## CdAl in R-3m
WC results
remark: doubtful
mean Fermi velocity: 14.62 10⁵ m/s

## hcp Sn
DFT (PBE) results
remark: doubtful
mean Fermi velocity: 11.94 10⁵ m/s

## PtAg in Pm-3m
DFT (PBE) results
mean Fermi velocity: 3.711 10⁵ m/s

## HfN in P6_3/mmc, -0.8% uniaxial strain along [0001]
DFT (PBE) results
remark: doubtful
mean Fermi velocity: 6.612 10⁵ m/s